Simulation summary

Within PBEsol on HSE06 geometries, a pair made of an Al atom occupying a Zr lattice site and a N atom occupying an O lattice site in baddeleyite (O2Zr) (charge -1, spin 1/2, on the O site with 3 Zr at a mean 2.09 Å, about C1 symmetry, nucleus: Zr with 6 O at 2.04 to 2.29 Å and 1 N at 2.20 Å, 2.2 Å from the atom with the most spin) (remark: this charge is never the stable one) is found to have a ⁹¹Zr nuclear quadrupole coupling constant (NQCC) of -23.0 MHz and a local spin population from Voronoi analysis of 0.003 electrons.
A pair made of a Ti atom occupying a Hf lattice site and the H interstitial in HfO4Zr (Pc) (polar orthorhombic phase, Hf and Zr in alternate (001) planes, charge -2, spin 1/2, about C1 symmetry, nucleus: Zr with 7 O at 2.05 to 2.25 Å, 3.42 Å from the atom with the most spin) was studied in HSE06 (remark: not checked against measurements), where its ⁹¹Zr nuclear quadrupole coupling constant (NQCC) equals -20.8 MHz and its asymmetry parameter of the electric-field-gradient (EFG) tensor equals 0.67.